With BEEF-vdW, we obtain for the (110) surface of MgNb2Rh3 (P4/mmm) (8.3 Å film) a mean density of states in a window of roughly ±0.2 eV centred on EF of 0.863 states/eV per atom.

With r2SCAN, we obtain for a tetragonal Sc4ZrNi5(101) slab (P4/mmm) (6.1 Å film) a mean density of states in a window of roughly ±0.2 eV centred on EF of 0.722 states/eV per atom.

With PBEsol, we obtain for an orthorhombic TiNiGeSi(100) slab (Pmn2_1) (3.8 Å film) a mean density of states in a window of roughly ±0.2 eV centred on EF of 0.661 states/eV per atom.

Calculations on the (100) surface of ZrNbGa (I4/mmm) (5.7 Å film) with r2SCAN+SOC yield a mean density of states in a window of roughly ±0.2 eV centred on EF of 1.192 states/eV per atom.